First-principles data

## Σ83 (735)[11-2] symmetric tilt grain boundary in fluorite NiSi2
r2SCAN + Landauer transport results
remark: this method missed its lab check on pure metals' clean boundaries
resistance–area product (RA): 2.77 fΩ m²
electron reflection coefficient R (mean): 60.8 %
G/A (Landauer): 0.2195 ×10¹⁵ S/m²

## clean InP(110) slab, reaction AsH2C(CH3)3(g) → AsHC(CH3)3* + H* (dissociative adsorption; AsHC(CH3)3 goes to the In atom and H to the P atom) at two top atoms that surface each other across a trough (bare In and bare P), 1.47 nm² surface cell
RPBE//r2SCAN+rVV10 results
remark: not checked against measurements
reactant adsorption energy (negative if bound): -0.12 eV
final-state energy referenced to the separated reactants: -0.01 eV

## cyclo[CCCHCHCHCH] adsorbed on Si-terminated C54-TiSi2(111)
rev-vdW-DF2 results
net charge of the adsorbed species by Bader analysis: -1.44 e
ΔWF on adsorption, 1.36 nm² per adsorbate: -0.43 eV
wavenumber of the stiffest harmonic adsorbate mode: 3096 cm-1

## HfO2/SiO2 on Si0.75Ge0.25(001) strained to Si, added Sb atom (bonded to 1 O at 1.96 Å and 2 Ge at 2.63 Å; at the Si0.75Ge0.25/SiO2 interface at the channel's lower face) at a Si dangling bond (backed by two Ge and one O) with Sb in place of the Si (charge 0; at the Si0.75Ge0.25/SiO2 interface at the channel's lower face) in a stack
r2SCAN ΔSCF on HSE06 geometries results
remark: atoms' shifts narrowly missed their lab check; one small model of the interface; the alloy is an ordered stand-in
Sb 3d XPS chemical shift relative to the free SbH3 molecule (solid referred to the valence band edge of Si0.75Ge0.25, molecule to the vacuum level): -6.83 eV

## MoSi2 (I4/mmm, No. 139), Hf_Mo at the (110) stacking fault, 1/4[1-11] translation across the fault plane
RPBE on r2SCAN geometries results
remark: not checked against measurements
ΔE_seg (site adjacent to the fault plane, nearest position, negative = segregation favored): -0.183 eV
segregation energy at the lowest-energy site near the fault (negative = bound): -0.216 eV

## a single Pd adatom on one layer of pseudomorphic Pd on W(110)
RPBE results
remark: not checked against measurements; the added element's arrangement is assumed
hopping barrier along the easiest diffusion direction: 0.251 eV

## hydrolytic scission of the Si–O linkage of Si(NHSiH3)(OSiH3)(OH)-OSiH3, a molecular model of silicon oxynitride, facilitated by H3PO4 in aqueous medium, 3 additional explicit H₂O, etchant at 1 mol L⁻¹, associative reaction path
ωB97M-V/SMD//B3LYP-D4 results
remark: this method missed its lab check
ΔE_elec of the adduct intermediate Int3 vs. separated reactants: -2.8 kJ mol⁻¹
electronic energy of TS4 (Si–O bond cleavage) relative to the separated reactants: 1.7 kJ mol⁻¹
electronic energy ΔE of the product complex referenced to the free reactants: -23.2 kJ mol⁻¹

## Ti5Si3 (P63/mcm)
DFT-r2SCAN results
average Bader atomic charge, Ti: 1.12 e
average Bader atomic charge, Si: -1.87 e

## solid Cr(CH2SiMe3)4 (CH2SiMe3 has SMILES C[Si](C)(C)[CH2-]), molecular crystal in C2/c with Z = 2 in the primitive cell, ordered approximant of a disordered structure
rev-vdW-DF2 results
remark: this method missed its lab check on differences between like compounds; this functional's sublimation energies depend on the pseudopotentials
ΔE_sub (static, no vibrations): 110.1 kJ mol⁻¹
sublimation enthalpy at 298 K, estimated as the static lattice energy magnitude minus 2RT: 105.1 kJ mol⁻¹
ΔE (crystal → unrelaxed gas-phase molecules): 136.3 kJ mol⁻¹
ΔE_relax (isolated molecule, crystal geometry → optimized geometry): -26.2 kJ mol⁻¹

## AlN, H_i-Sc_Al, charge +1, Cs symmetry, local vibrational mode: the 2nd highest of 3, a bend or wag of H across its bond to N
DFT-r2SCAN results
ν_harm: 992 cm-1

## isolated system of one neutral silicon atom and one neutral niobium atom, lowest electronic state found, classical scattering, repulsive part of the potential, Nb projectile on a stationary Si target, lab-frame energy
scalar-relativistic r2SCAN results
remark: not checked against measurements
nuclear stopping power per unit atomic number density at 431 eV: 582 eV Å²
nuclear stopping power per unit atomic number density at 1292 eV: 1040 eV Å²
nuclear stopping power per unit atomic number density at 4308 eV: 1670 eV Å²
nuclear stopping power per unit atomic number density at 12924 eV: 2390 eV Å²

## diamond cubic Si (Fd-3m), Ge on Si's site next to a vacancy of Si, charge -1, spin 3/2, about C3v symmetry, nucleus: Si with 4 Si at 2.36 to 2.37 Å, 3.94 Å from the atom with the most spin, mean of 3 alike
DFT-HSE06 results
remark: the ground state is unsure; the isotropic part lacks core polarization
²⁹Si principal hyperfine coupling constant (smallest in magnitude): -7.42 MHz
²⁹Si A-tensor principal component of second-largest magnitude: -7.67 MHz
largest-magnitude principal component of A(²⁹Si): -11.9 MHz

## gas-phase reaction AlMe2Cl(py) → AlMe2Cl + pyridine, py: pyridine
a collision-limit estimate on PBE0-D3(BJ) results
remark: not checked against measurements
log10 k∞ (s⁻¹), upper bound, 200 °C: 4.7
log10 k∞ (s⁻¹), upper bound, 300 °C: 7.1
log10 k∞ (s⁻¹), upper bound, 400 °C: 8.8

## Cu2O(100) with 5.6 bridging OH per nm² (a model of copper's native oxide), reaction O-H* + RuO4 → O* and (RuO4·H)*, 1.43 nm² cell
rev-vdW-DF2//r2SCAN+rVV10 results
remark: not checked against measurements; its electronic state is in doubt
energy change of reaction from isolated reactants to adsorbed products: -0.84 eV

## the reaction MoO(H2O)N* → MoON* + H2O* on Mo/N-terminated β-Mo2N(001)
r2SCAN+rVV10//rev-vdW-DF2 results
remark: the same calculation in rev-vdW-DF2 missed its lab check
activation energy from the adsorbed reactant: 0.60 eV

## reaction MoHCp(CO)* → MoH(CO)* + (Cp)* on Mo(110)
r2SCAN+rVV10//rev-vdW-DF2 results
remark: this method puts whole depositions too far uphill
energy of reaction with all species adsorbed separately: 0.27 eV

## unsupported (210) thin film of brookite-phase TiO2 with 6 cation layers, indices based on a 9.2 × 5.4 × 5.1 Å unit cell, bare surfaces
one-shot HSE06 on r2SCAN+rVV10 orbitals and geometries results
remark: not checked against measurements; one-shot gaps come out too wide in this compound; the k-mesh can miss a band edge
Eea averaged over the two sides: 4.04 eV
calculated band gap (counting any surface states): 4.16 eV

## HfF4(ads) on a-Al2O3, OH site density 7.2 /nm², associative (non-dissociative) adsorption at 0.90 nm⁻²
RPBE-D3//r2SCAN+rVV10 results
remark: not checked against measurements; one small patch, and a learned potential made the glass; the surface is metastable, as it has a lower form; a bond of the surface opens
adsorption energy (negative if bound): -2.01 eV

## InGaZnO4 (amorphous), Ga atom (bonded to 4 O; 3.49 Å from the defect) at an O vacancy (charge 0; the missing O was bonded to 1 In and 3 Zn; nearest metals In at 1.6 Å, Zn at 1.8 Å, Zn at 2.2 Å, Zn at 2.6 Å and In at 3.2 Å)
DFT-r2SCAN results
remark: not checked against measurements; a learned potential made the glass; with the core hole its sign may differ
ΔEB(Ga 1s, initial state) with respect to the pristine-film Ga average: -0.32 eV
initial-state Ga 1s core-level binding energy shift relative to the same atom in the defect-free structure: 0.10 eV

## wurtzite-structure AlN alloyed with Sc at 16.7% cation-site occupancy, Sc atoms filling entire columns along c, σ = 0, Al40Sc8N48 cell, lowest unconstrained +P → −P path found for 48 f.u.
r2SCAN+rVV10 results
volume per cation at the transition state: 22.17 Å^3
c/a at the transition state: 1.566
calculated band gap (at the transition state): 3.44 eV

## aminated (001) surface of monoclinic HfO2 with 3.8 bridging NH2 and 3.8 bridging OH groups per nm², C atom (in C2H3O2; bonded to 2 O and C) of reacted acetic acid (split into C2H3O2 (on Hf) and H (on N)), θ = 0.95 nm⁻²
HSE06 ΔSCF on r2SCAN+rVV10 geometries results
remark: its lab check passed, but had no case like this; the surface is metastable, as it has a lower form; other products may be lower; less sure, as electrons probably drifted into a level that the hole pulls down
carbon 1s ionisation energy referred to the adsorbate-free surface's vacuum level after calibration against a single measured line: 293.42 eV

## HfO2:(Gd,F) in the polar Pca2₁ phase, 6.25% cation-site Gd and 3.12% anion-site F, zero stress, single Hf30Gd2O62F2 SQS, single domain, axis 1 ∥ long axis, axis 3 ∥ P (fluorite reference)
DFT-HSE06 results
remark: not checked against measurements
elastic tensor component C11: 352 GPa
elastic tensor component C22: 406 GPa
elastic tensor component C33: 402 GPa
elastic tensor component C23: 132 GPa
elastic tensor component C13: 103 GPa
elastic tensor component C12: 138 GPa

## Co2YSi2 (I4/mmm, No. 139), at the r2SCAN equilibrium geometry
DFT-PBEsol results
ρλ along the a axis at constant λ: 16.0 ×10⁻¹⁶ Ω m²
c-axis ρ₀λ figure of merit in the constant-mean-free-path approximation: 10.8 ×10⁻¹⁶ Ω m²
resistivity-mean free path product ρλ in the constant-λ approximation (from the orientationally averaged conductivity): 13.8 ×10⁻¹⁶ Ω m²

## perovskite-type CaTiO3 in which lanthanum replaces 4 of the calcium atoms and gallium replaces 4 of the titanium atoms in 8 formula units, single SQS, zero stress, space group P1, pseudocubic axes with a ≤ b ≤ c
PBEsol on r2SCAN+rVV10 geometries results
remark: this method missed its lab check
ε∞,aa: 5.44
relative permittivity at optical frequencies for E ∥ b: 5.42
clamped-ion dielectric constant in the c direction: 5.41

## dipolar dissociation (DD) channel e⁻ + WF2(OH) → F⁻ + [WF(OH)]⁺ + e⁻ (gas phase)
CCSD(T)//ωB97X-D3(BJ) results
remark: not checked against measurements; a ground state's spin is unsure
thermodynamic threshold (T = 0 K): 9.57 eV

## H-containing symmetric tilt CSL boundary Σ13 (320)[001] in fcc-Cu, interstitial solute, N/A = 1.45 nm⁻²
LAK + Landauer transport results
remark: the same calculation in r2SCAN missed its lab check on pure metals' clean boundaries; may not be converged
increase in resistance-area product over the clean boundary: 0.022 fΩ m²
resistance–area product (RA): 0.142 fΩ m²
electron reflection coefficient R (mean): 14.1 %
G/A (Landauer): 0.9978 ×10¹⁵ S/m²

## one Ir atom on suspended single-layer 1H-MoS2 with a pair of neighbouring V_S in the upper face, as adsorbed, incident from above
r2SCAN+rVV10 results
remark: this method missed its lab check
height above the mid-plane of the sheet: 1.82 Å

## gaseous CHF2CF2OCH2
ωB97M-V//ωB97X-D3(BJ) results
remark: not checked against measurements
adiabatic electron affinity: 1.12 eV

## H-terminated Si0.5Ge0.5(100)-(2×1) (one H per dimer atom), C atom (in CH3; bonded to 3 H, and to Si of the surface) of reacted GaMe3 (split into C2H6Ga (on Ge) and CH3 (on Si)), θ = 0.82 nm⁻²
r2SCAN on r2SCAN+rVV10 geometries results
remark: one random arrangement of the alloy; other products may be lower
ground-state QTAIM charge of C: -0.67 e
q_Bader(C) with the core hole (hole charge included): -1.39 e
Bader electron gain ΔN of the adsorbate in response to core ionization (overestimates the transferred charge): 0.30

## Ga-doped wurtzite Al0.75Sc0.25N with Ga on 33.3% of cation sites, stress-free, single Al20Ga16Sc12N48 special quasirandom structure, collective polarization reversal through the hexagonal-BN-like intermediate
DFT-PBEsol results
remark: the same calculation in r2SCAN+rVV10 missed its lab check; real films switch at far lower fields
intrinsic coercive field for forward switching, from the steepest slope of the energy path: 19.8 MV/cm
Ec (intrinsic, max. path slope, backward): 19.7 MV/cm

## Ge(100)-(2×1), with one H on each dimer atom, band of the symmetric C-H stretch of CH3 bonded to N (mixed with the C-H stretch of CH2 bonded to C and N; the higher in wavenumber of 2 such; one mode per cell) at the reacting site after the step Ge-H* + Hf(NEtMe)4 → Ge-Hf(NEtMe)3* + HNEtMe, 1.3 nm² cell
r2SCAN+rVV10 results
remark: the product may have lower forms
ν̃_harm: 2947 cm-1
Morse-estimated fundamental ν01: 2813 cm-1
harmonic frequency with H replaced by D: 2112 cm-1

## a-SiO2 slab with 4.1 surface OH per nm², reaction [C2H3O2]* + Mo(PhEt)2 → [C2H3O2]Mo(PhEt)* + PhEt (Mo(PhEt)2 = bis(ethylbenzene)molybdenum) at a full inhibitor layer of acetic acid (bound by AcOH + OH* → C2H3O2* + H2O; 3.4 per nm²), surface cell area 1.45 nm², p = 10 Pa
transition-state theory on rev-vdW-DF2//r2SCAN+rVV10 results
remark: not checked against measurements; one patch of a glass that a learned potential made; the separated products may be too high; the slab has a lower form; with estimated vibrations
kB T² d ln k_des/dT for the gaseous product at 250 °C: 0.36 eV
common logarithm of k_des in s⁻¹ for the volatile product at 250 °C: 12.8